{"compound": "am-InGaZnO4", "system": "O atom (bonded to 1 In and 3 Zn; 3.10 Å from the defect) at interstitial H (charge -1; as H on metal; nearest metals Zn at 1.6 Å, Zn at 1.8 Å, In at 2.7 Å, In at 2.7 Å and Zn at 3.2 Å)", "method": "DFT-r2SCAN", "remark": "such values missed their lab check; a learned potential made the glass; usually not the lowest form at this charge; includes a lasting rearrangement of the glass", "¹⁷O quadrupole coupling constant (C_Q) [MHz]": 1.27, "quadrupolar asymmetry": 0.31}